Calculated properties

At the r2SCAN-L level, the (100) surface plane of Ga5P2Sb3 [Imm2] (t_film = 4.1 Å) shows a conduction band minimum below the vacuum level of 3.7 eV.
According to PET-OMAD-S (machine-learned potential), MoN6Ta5 [P-6] has a formation energy from the elements of -1.2 eV atom⁻¹.
According to vdW-DF-cx, the point defect Bi_Se (site 1 of 2) in a sheet of S2Se4Zr3 (1 of 12 replaced) (remark: doubtful) has a workfunction of 5.3 eV.
According to DFT (PBEsol), HfPt2 [I4/mmm] has a B_0 of 215 GPa.
At the r2SCAN meta-GGA level, the point defect Li_Si in Hf5Si3 [P63/mcm] (1 of 12 replaced) shows a cell parameter a of 7.863 Å, a lattice parameter c of 5.507 Å, an average distance from the impurity site to the 11 nearest atoms of 2.895 Å and a ΔV/V (per-atom volumes) of 0.450 %.
According to rSCAN, the point defect Ru_Co in CoNiSi4 [Pmmn] (1 of 4 replaced) has an electronic density of states near the Fermi level (within about 0.4 eV) of 0.218 states/eV per atom.
According to r2SCAN-L, the (001) surface plane of Ag2CaMg4 [P42/mnm] (t_film = 6.8 Å) has a workfunction of 3.5 eV.
At the PET-OMat-S (machine-learned potential) level, the (001) surface plane of Ir6Ti5V [Immm] (t_film = 18.2 Å) shows a surface energy σ of 2.4 J/m^2.
At the r2SCAN meta-GGA level, the point defect Re_Ti in C11b PdTi2 (1 of 18 replaced) shows a cell parameter a of 3.091 Å, a lattice parameter c of 9.968 Å, an average distance from the impurity site to the 14 nearest atoms of 2.935 Å and a ΔV/V (per-atom volumes) of -0.352 %.
At the DFT (PBEsol) level, the (100) surface plane of Cd5S4Se [I-4] (t_film = 18.6 Å) shows a conduction band minimum below the vacuum level of 5.1 eV.
According to r2SCAN meta-GGA, the point defect V_P^{×} in Al2AsP [P-4m2] (32-atom host supercell) (remark: doubtful: the cell's symmetry or starting geometry may have kept it from a lower structure) has an average outward displacement of the defect's nearest neighbors of -0.164 Å and a maximum change in position of a host atom of 0.197 Å.
At the DFT (PBEsol) level, La2PtSe [P63/mmc] shows a B_0 of 71 GPa.
According to r2SCAN+SOC, the (100) surface plane of IrPdSnZn [I-4m2] (t_film = 6.2 Å) has a workfunction of 4.5 eV.
At the HSE06 hybrid DFT level, the point defect V_Al^{×} in Al2CuRh [Fm-3m] (32-atom supercell, referenced to the pure elements) (remark: doubtful: it includes the strain energy of another functional's geometry) shows a formation energy of 1.9 eV.
At the HSE06 hybrid DFT level, the (100) surface plane of O2V [I4/m] (t_film = 5.0 Å) shows a total magnetic moment per atom of 0.3 μB per atom.
At the PET-OMat-S (machine-learned potential) level, the point defect Sc_Ga^{×} (site 1 of 3) in Ga5InSc6 [Immm] (24-atom supercell, referenced to the pure elements) shows a formation energy of 0.7 eV.
At the HSE06 hybrid DFT level, the (001) surface plane of Pt2Ta [I4/mmm] (t_film = 4.2 Å) shows an electronic density of states near the Fermi level (within about 0.2 eV) of 0.874 states/eV per atom.
According to HSE12s, the (010) surface of BeCdSe2 [Pmc21] (20.9 Å film) has a calculated bandgap energy of 2.7 eV.
According to PBEsol+DMFT, the point defect Pd_Ge in As2Ge2Te5 [P-3m1] (1 of 8 replaced) has a maximum dynamically screened moment of a d shell in the paramagnetic state of 0.034 μ_B and a max. instantaneous d moment of 0.556 μ_B.
At the HSE06 hybrid DFT level, CrH6Sc2 [Fm-3m] shows a formation energy from the elements of -0.5 eV atom⁻¹.
According to DFT-LDA, the (11-20) surface of YAgOSe [R-3m] (3.9 Å film) has a conduction band minimum below the vacuum level of 4.1 eV.
According to GAM, BiCu2Sc2 [P4/mbm] has an electronic density of states near the Fermi level (within about 0.4 eV) of 0.633 states/eV per atom.
At the DFT (PBEsol) level, the (11-20) surface plane of AuBaMgZn [R3m] (t_film = 9.4 Å) shows an electronic density of states near the Fermi level (within about 0.2 eV) of 0.639 states/eV per atom.
At the r2SCAN meta-GGA level, the (11-20) surface plane of C4MoTi2V [R3m] (t_film = 7.5 Å) shows a nearest-neighbor distance averaged over all atoms of 2.011 Å, a vertical distance between the film's topmost and bottommost nuclei of 6.189 Å and a shortest interatomic contact of 1.907 Å.
According to vdW-DF3-opt2, a slab model of the (110) surface of AuPd2Zn (thickness ≈ 9 Å) has an electronic density of states near the Fermi level (within about 0.2 eV) of 0.257 states/eV per atom.
At the DFT (PBEsol) level, Cl4FeLi [I-4] shows a calculated largest spacing between adjacent energy levels near the Fermi level of 1.190 eV and a calculated energy gap between occupied and unoccupied states of 1.190 eV.
At the HSE06 hybrid DFT level, a neutral Al vacancy (site 1 of 2) in HgAl2S4 [I-4] (35-atom cell) shows a calculated largest spacing between adjacent energy levels near the Fermi level of 1.530 eV, a calculated energy gap between occupied and unoccupied states of 0.275 eV, a total magnetization of the cell of 1 μ_B and a largest local magnetic moment (spin contribution) of 0.518 μ_B.
According to DFT-LDA, SrMg2PtIn [I4mm] (remark: doubtful: it includes the strain energy of another functional's geometry) has a formation energy from the elements of -0.5 eV atom⁻¹.
According to r2SCAN-L, La2Ni2Sn [P4/mbm] has an electronic density of states near the Fermi level (within about 0.2 eV) of 0.726 states/eV per atom.
At the DFT (PBEsol) level, the point defect Sc_Zn^{×} (site 2 of 3) in Sc6SiZn5 [Cmmm] (36-atom host supercell) shows an electronic density of states near the Fermi level (within about 0.4 eV) of 0.858 states/eV per atom.
At the optPBE-vdW level, the (10-10) surface plane of CoGaZr [P-62m] (t_film = 19.8 Å) (remark: doubtful: it includes the strain energy of another functional's geometry) shows a surface energy σ of 2.0 J/m^2.
At the HSE06 hybrid DFT level, the point defect Se_O in modified-fluorite O2Ru (1 of 32 replaced) shows a substitution energy of 3.2 eV.